Computed values

Q: What does DFT-PBEsol give for TiCuAl (space group P4/nmm)?
A: The mean density of states in a window of roughly ±0.2 eV centred on E_F is 0.612 states/eV per atom, the G_VRH is 60.11 GPa, the Young's modulus E in the Hill approximation is 156.2 GPa, the second-order elastic constant C11 is 193.0 GPa, the second-order elastic constant C12 is 79.22 GPa and the second-order elastic constant C13 is 112.8 GPa.

Q: What does HSE06+D3(BJ) give for Sc2HfN2 (space group R-3m)?
A: The mean density of states in a window of roughly ±0.2 eV centred on E_F is 0.409 states/eV per atom, the second-order elastic constant C11 is 374.1 GPa, the second-order elastic constant C12 is 86.16 GPa, the second-order elastic constant C13 is 62.22 GPa, the second-order elastic constant C33 is 325.9 GPa and the second-order elastic constant C44 is -27.57 GPa.

Q: What does DFT-r2SCAN give for TaWMoRu (space group F-43m)?
A: The mean density of states in a window of roughly ±0.2 eV centred on E_F is 0.695 states/eV per atom and the average band velocity magnitude at E_F is 4.097 10⁵ m/s.

Task: estimate the DFT (LDA) result for Ta5Rh (space group P4/mmm).
Answer: mean density of states in a window of roughly ±0.2 eV centred on E_F 0.828 states/eV per atom